CaF2-type cobalt disilicide by WC (remark: doubtful: it includes the strain energy of another functional's geometry) → energy per atom referenced to the Cmce structure -26.71 meV per atom
alpha-cristobalite SiO2 (P41212) by rigid-ion Morse (force field) → energy per atom referenced to the Cmce structure -39.34 meV per atom
bcc elemental gallium (Im3̄m) by PET-OMat-S (machine-learned potential) → energy per atom referenced to the Cmce structure 38.79 meV per atom
hexagonal plumbous oxide (P6₃mc) by MS2 (remark: doubtful: it includes the strain energy of another functional's geometry) → energy per atom referenced to the Cmce structure 172.0 meV per atom